{"formula": "c-Si", "case": "interstitial Cu, charge +1, defect conc. 1E20 cm-3, w/o free-carrier scattering", "xc": "r²SCAN + T-matrix and Boltzmann transport", "remark": "this method missed its lab check on dopants that give free carriers; rough, as an atom is too loosely held to be harmonic", "LTC at room temperature with a 20 nm boundary MFP [W m-1 K-1]": 14.5, "LTC at room temperature with a 100 nm boundary MFP [W m-1 K-1]": 30.1, "LTC at room temperature with a 1000 nm boundary MFP [W m-1 K-1]": 47.7}
{"formula": "In-Ga-O in the amorphous phase (In:Ga at. ratio 1:1)", "case": "Ga atom (bonded to 4 O at 1.83 to 1.88 Å) (the lower in coupling of 2 such), defect-free, melt-quenched sample 4", "xc": "HSE06 on r²SCAN geometries", "remark": "such values missed their lab check; a learned potential made the glass", "quadrupole interaction constant C_Q of the ⁷¹Ga nucleus [MHz]": -12.7}
{"formula": "zirconium–rhenium neutral-atom pair in isolation", "case": "lowest electronic state found, relative to the separated-atom limit", "xc": "scalar-relativistic LDA", "remark": "not checked against measurements; lacks spin-orbit coupling, which matters here", "pair interaction energy at an interatomic distance of 1.1 Å [eV]": 127.5, "pair interaction energy at an interatomic distance of 1.2 Å [eV]": 74.63, "pair interaction energy at an interatomic distance of 1.3 Å [eV]": 41.97, "pair interaction energy at an interatomic distance of 1.4 Å [eV]": 21.68, "pair interaction energy at an interatomic distance of 1.5 Å [eV]": 9.233, "pair interaction energy at an interatomic distance of 1.6 Å [eV]": 1.827}
{"formula": "amorphous phase of In-Ga-Zn-O with 1:3:6 cation stoichiometry", "case": "O atom (neighbours Ga at 1.88 Å (which has 4 O), Zn at 1.98 Å (4 O), Zn at 2.10 Å (4 O), In at 2.25 Å (5 O)), defect-free, melt-quenched sample 2", "xc": "r²SCAN ΔSCF", "remark": "not checked against measurements; a learned potential made the glass", "E_B(O 1s) − ⟨E_B(O 1s, defect-free film)⟩ [eV]": 0.46}
{"formula": "H-covered Ge(001)-2×1, strained by −3.0% in its plane", "case": "reaction H* + H* → H2(g) (recombinative desorption) at neighbouring atoms of two dimers in one row (Ge-H and Ge-H), 2.41 nm² cell", "xc": "rev-vdW-DF2//r²SCAN+rVV10", "remark": "r2SCAN+rVV10 missed its lab check on barriers", "ΔE‡ [eV]": 1.26, "overall barrier height, largest energy difference between any state and a later, higher one, counting desorption [eV]": 1.30}
{"formula": "N loss from CH₃C(CH₂)N* to give CH₃CCH₂* and N* on N-terminated ε-TaN(101̄1)", "xc": "RPBE//rev-vdW-DF2", "energy barrier for the surface reaction from the adsorbed initial state [eV]": 1.34}
{"formula": "the reaction N(CH3)2* → CH3NCH2* + H* on Si-terminated TiSi(210) (axes b < c < a)", "xc": "rev-vdW-DF2", "length of the breaking C-H bond in the transition state [Å]": 1.74, "magnitude of the imaginary frequency at the transition state in the rigid-slab approximation [cm^-1]": 936, "total net Bader charge of the adsorbed species in the TS geometry [e]": -1.01, "ZPE correction to the forward barrier [eV]": -0.17}
{"formula": "bare Ru(0001) slab", "case": "C atom (in C3H9Si; bonded to 3 H and Si, and to Ru of the surface; one of 2 alike) of reacted SiMe3Cl (split into C3H9Si (on Ru) and Cl (on Ru)), 0.99 nm⁻² coverage", "xc": "r²SCAN ΔSCF on r²SCAN+rVV10 geometries", "remark": "not checked against measurements; other products may be lower", "ΔBE(C 1s) vs. C bonded to 3 H and Si in Me3SiCl(g) after adding Φ of the adsorbate-free surface [eV]": -1.49, "initial-state part of the C 1s shift (relative to C bonded to 3 H and Si in gaseous SiMe3Cl, after adding the adsorbate-free surface's work function) [eV]": 1.40, "final-state (screening) part of the C 1s shift (relative to C bonded to 3 H and Si in gaseous SiMe3Cl, after adding the adsorbate-free surface's work function) [eV]": -2.89}
{"formula": "pre-reaction complex for the gas-phase abstraction reaction TaF₅ + SiH₃ → TaF₄ + SiH₃F", "case": "doublet spin state", "xc": "PBE0-D3(BJ)//ωB97X-D3(BJ)", "remark": "not checked against measurements; strong spin-orbit coupling is left out", "enthalpy change from the free reactants at 298 K [kJ/mol]": -23.3}
{"formula": "the reactant complex of the gas-phase reaction Si(CH3)3(N(CH3)2) + Si(NH2)(OSiH3)3 → Si(CH3)3(NH2) + Si(OSiH3)3(N(CH3)2)", "case": "singlet; second reactant: a molecular model of an amino group on oxide; surface modeled: silicon oxynitride", "xc": "ωB97X-D3(BJ)", "S − ΣS(free reactants) at 298 K, 1 bar [J/(mol K)]": -185.7, "overall charge on the first reactant's atoms by Hirshfeld (stockholder) partitioning [e]": 0.09}
{"formula": "hydroxylated α-Al₂O₃(0001) (15.3 bridging OH/nm²)", "case": "Ga atom (bonded to C, and to O of the surface) of intact adsorbed GaMe, 0.73 nm⁻² coverage", "xc": "HSE06 ΔSCF on r²SCAN+rVV10 geometries", "remark": "its lab check passed, but had no case like this; its calibration, in a metal, may not carry over", "Ga 2p3/2 XPS binding energy referred to the vacuum level of the surface before adsorption and calibrated to a single measured peak [eV]": 1121.59}
{"formula": "Ta₂O₅ (amorphous)", "case": "one H2 molecule, saddle point at a single cell's diffusion bottleneck, in an Ta8O8 ring, centered 1.5 Å from the closest atom of the guest-free glass, closest contact d(H–O) = 1.86 Å", "xc": "r²SCAN+rVV10", "remark": "a learned potential made the glass; bonds of the glass change; a lower path may be missing; the top is approximate, as no saddle converged", "q_Bader(molecule) [e]": 0.04, "bond distance within the molecule [Å]": 0.768, "maximum atomic displacement of the glass [Å]": 1.30, "strain energy of the glass network [eV]": 0.76}
{"formula": "Pca2₁ HfO₂ with 3.12% Ca on cation sites, compensated by vacancies on 1.56% of O sites", "case": "film orientation (111), biaxial strain 0%, alloy model: one Hf₃₁CaO₆₃ SQS, domain state: single, tensor axes: 1 = long axis, 3 = P direction from the fluorite reference", "xc": "GGA-PBEsol", "remark": "not checked against measurements", "C11 [GPa]": 375, "C22 [GPa]": 382, "C33 [GPa]": 380, "C23 [GPa]": 128, "C13 [GPa]": 118, "C12 [GPa]": 148}
{"formula": "loss of one H atom from adsorbed SiH₃CH₂CHCH₂ to the Co/Si-terminated CoSi(100) surface, leaving SiH₂CH₂CHCH₂* and H*", "xc": "rev-vdW-DF2", "remark": "not checked against measurements", "surface reaction energy ΔE, each adsorbate in its own cell [eV]": -0.49}
{"formula": "amorphous phase of In-Ga-Zn-O with 5:1:6 cation stoichiometry", "case": "O atom (neighbours Ga at 1.86 Å (which has 4 O), Zn at 2.03 Å (3 O), In at 2.15 Å (6 O), Zn at 2.45 Å (5 O); 3.5 Å from the defect) at an O vacancy holding one H (charge -1; as H on metal; the missing O was bonded to 2 In and 2 Zn; nearest metals Zn at 1.8 Å, In at 2.0 Å, Zn at 2.3 Å, In at 2.7 Å and In at 3.7 Å)", "xc": "r²SCAN", "remark": "such values missed their lab check; a learned potential made the glass; it may ionize in a larger cell; metals trap two of the electrons, and in HSE06 such forms are almost never as stable as charge +1", "¹⁷O C_Q [MHz]": 4.15, "EFG asymmetry parameter η": 0.73}
{"formula": "clean (0001) surface of Co", "case": "reaction Cl* + SiMe3* → SiMe3Cl (ligand's removal by a reducing agent's fragment; following SiMe3Cl → SiMe3* + Cl*; the grafted Si is bonded to three Co of the surface), cell cross-section 0.84 nm² parallel to the surface", "xc": "transition-state theory on RPBE//r²SCAN+rVV10", "remark": "not checked against measurements; the products lie above the transition state", "log10[k(100 °C)/s⁻¹]": -3.8, "log10[k(200 °C)/s⁻¹]": -0.3, "log10[k(300 °C)/s⁻¹]": 1.9, "log10[k(400 °C)/s⁻¹]": 3.5}
{"formula": "amorphous phase of In-Ga-Zn-O with 1:3:2 cation stoichiometry", "case": "Ga atom (bonded to 4 O; 3.20 Å from the defect) at an O vacancy holding one H (charge -1; as H on metal; the missing O was bonded to 1 Ga and 3 Zn; nearest metals Ga at 1.6 Å, Zn at 1.6 Å, Ga at 2.0 Å, Ga at 3.2 Å and Ga at 3.3 Å)", "xc": "HSE06 on r²SCAN geometries", "remark": "such values missed their lab check; a learned potential made the glass; it may ionize in a larger cell; metals trap two of the electrons, and in HSE06 such forms are almost never as stable as charge +1", "quadrupole interaction constant C_Q of the ⁷¹Ga nucleus [MHz]": 13.4}
{"formula": "β-Si3N4(0001) with 6.0 Cl and 6.0 NH per nm²", "case": "Mo(CO)6 adsorbed, 1.50 nm² cell, gas at 10 Pa", "xc": "transition-state theory on ωB97M-V//r²SCAN+rVV10", "remark": "not checked against measurements", "log10 of the equilibrium fractional coverage by the intact molecule at 250 °C, ignoring reactions": -9.4}
{"formula": "rock-salt MgO with 2 Ba for Mg in 16 formula units", "case": "one quasi-random cell, stress-free, space group Fmm2, pseudocubic axes a ≤ b ≤ c, single domain at 0 K and fixed strain", "xc": "LDA", "remark": "the same calculation in r2SCAN+rVV10 missed its lab check; the rock-salt cell is partly reconstructed; r2SCAN+rVV10 misses the rise in permittivity seen in real (Be,Mg)O films", "min. principal dielectric constant (static)": 9.99, "intermediate principal static dielectric constant": 11.4, "ε_static (largest eigenvalue)": 13.8}
{"formula": "a-InGaZnO₄", "case": "O atom (bonded to 2 Ga and 1 Zn; 3.63 Å from the defect) at interstitial H (charge -1; as a hydroxyl; nearest metals Zn at 2.4 Å, Zn at 2.5 Å, Zn at 2.6 Å, In at 2.6 Å and Ga at 2.8 Å)", "xc": "LAK on r²SCAN geometries", "remark": "such values missed their lab check; a learned potential made the glass; it may ionize in a larger cell; metals trap two of the electrons, and in HSE06 such forms are almost never as stable as charge +1", "¹⁷O C_Q [MHz]": 3.96}
{"formula": "silver subfluoride (Ag₂F)", "case": "geometry optimized at the r²SCAN level", "xc": "HSE06", "ballistic-limit conductance per cross-sectional area, current crossing the (0001) plane [×10¹⁵ S/m²]": 0.144, "ballistic-limit conductance per cross-sectional area, current crossing the (101̄0) plane [×10¹⁵ S/m²]": 0.385, "ballistic-limit conductance per cross-sectional area, current crossing the (112̄0) plane [×10¹⁵ S/m²]": 0.393, "ballistic-limit conductance per cross-sectional area, current crossing the (101̄1) plane [×10¹⁵ S/m²]": 0.359}
{"formula": "O₃ on a-SiO₂ with 2.1 OSiMe3 and 2.1 OH per nm²", "case": "molecularly adsorbed at 0.69 per nm²", "xc": "r²SCAN+rVV10", "remark": "one small patch, and a learned potential made the glass; the surface is metastable, as it has a lower form; at best metastable, as a reacted form is lower in r2SCAN+rVV10", "surface distortion energy [eV]": 0.04, "adsorbate preparation energy [eV]": 0.00, "adsorbate-surface interaction energy E_int at the adsorbed geometry [eV]": -0.37, "nonlocal vdW term of the adsorption energy [eV]": -0.21, "zero-point energy change upon adsorption (ΔZPE) [eV]": 0.03, "maximum adsorbate vibrational wavenumber (harmonic approximation) [cm^-1]": 1230}
{"formula": "dissociation of adsorbed SiCl₃F into adsorbed SiCl₃ and an adsorbed F atom on Si-terminated MnP-type RhSi(011) (axes b < a < c)", "xc": "RPBE//rev-vdW-DF2", "remark": "further bonds break past the saddle; the reactant is unbound in this method, so this means little", "energy barrier for the surface reaction from the adsorbed initial state [eV]": 1.26}
{"formula": "Mo native oxide, modeled as a-MoO₃ with 4.1 OH/nm²", "case": "reaction O-H* + Ru(tmm)(CO)3 → O-Ru(CO)3(tmm·H)* (Ru(tmm)(CO)3 = tricarbonyl(trimethylenemethane)ruthenium) at a full inhibitor layer of 3-hexyne (bound by hexyne + H* → C6H11*; 2.7 per nm²), less one molecule per cell,, cell footprint 1.46 nm²", "xc": "r²SCAN+rVV10", "remark": "a surface atom is drawn up, over an unknown barrier; an unconfirmed saddle; one patch of a glass that a learned potential made", "d_TS(H–C), reacting atoms [Å]": 1.29, "d_TS(Ru–O), reacting atoms [Å]": 3.18, "d_TS(O–H), reacting atoms [Å]": 1.46, "d_TS(Ru–C), reacting atoms [Å]": 2.36}
{"formula": "WSi₂", "sg": "I4/mmm", "case": "Au at the Si position, chemical potentials bounded by the elemental phases or spontaneous vacancy formation, competing compounds not considered", "xc": "optB86b-vdW on r²SCAN geometries", "remark": "not checked against measurements; may not be converged with the cell's size", "E_sol(Au), W-rich, μ_Au = E_bulk(Au) [eV]": 1.92, "E_sol(Au), Si-rich, μ_Au = E_bulk(Au) [eV]": 2.38}
{"formula": "WN", "sg": "Pm3̄m", "case": "fluorine trapped by the nitrogen vacancy, F coordinated by 4 W and 8 N", "xc": "r²SCAN", "q_Bader(F) [e]": -0.80, "Bader atomic volume of fluorine [Å³]": 9.6}
{"formula": "the gas-phase silylation Al(CH3)2Cl + Si2H6 → Al(SiH3)(CH3)Cl + SiH3CH3", "xc": "ωB97X-D3(BJ)", "molar reaction entropy Δ_rS at T = 298 K and p = 1 bar [J/(mol K)]": 6.1, "ΔZPE of reaction [kJ/mol]": 3.2}
{"formula": "nonpolar orthorhombic Pbcn polymorph of Hf₀.₅Zr₀.₅O₂ at an Be cation fraction of 3.12% and a compensating O-vacancy site fraction of 1.56%", "case": "fully relaxed Zr₁₆Hf₁₅BeO₆₃ supercell, one special quasi-random structure", "xc": "r²SCAN+rVV10", "remark": "not checked against measurements", "energy above the polar orthorhombic phase (Pca2_1) [meV per formula unit]": 88.1}
{"formula": "niobium–lutetium neutral-atom pair in isolation", "case": "lowest electronic state found, relative to the separated-atom limit", "xc": "scalar-relativistic MP2", "remark": "not checked against measurements", "pair interaction energy at an interatomic distance of 1.2 Å [eV]": 77.29, "pair interaction energy at an interatomic distance of 1.3 Å [eV]": 47.60, "pair interaction energy at an interatomic distance of 1.4 Å [eV]": 28.67, "pair interaction energy at an interatomic distance of 2 Å [eV]": -1.290}
{"formula": "reaction NbF5(g) + Si2Cl6(g) + 11/2 H2(g) → NbSi2(s) + 6 HCl(g) + 5 HF(g)", "xc": "RPBE//rev-vdW-DF2", "remark": "this method missed its lab check, putting depositions too far uphill", "ΔE_rxn (electronic) [eV]": 7.06, "thermodynamic driving force as ΔG of reaction at 200 °C, each gas at 1 bar [eV]": 4.88, "thermodynamic driving force as ΔG of reaction at 300 °C, each gas at 1 bar [eV]": 4.37, "thermodynamic driving force as ΔG of reaction at 400 °C, each gas at 1 bar [eV]": 3.86}
{"formula": "bare Cu(111)", "case": "reaction Ta(NMe2)5 → Ta(NMe2)4* + NMe2* (Ta(NMe2)5 = pentakis(dimethylamido)tantalum), 0.88 nm² cell", "xc": "rev-vdW-DF2//r²SCAN+rVV10", "remark": "r2SCAN+rVV10 missed its lab check on barriers; crowded by its periodic images", "E_TS − E_IS, with the adsorbed state as initial state (IS) [eV]": 1.39, "E_TS relative to the separated reactants [eV]": 0.36}
{"formula": "wurtzite GaN", "sg": "P63mc", "case": "F on N's site next to a vacancy of Ga, net spin 1 μB at charge +2 and 2 μB at charge +1", "xc": "HSE06", "remark": "the spin is unsure; may be a broken-symmetry spin state; such values missed their lab check", "luminescence band width at 0 K for capture of an electron by the defect with charge +2 [eV]": 0.31}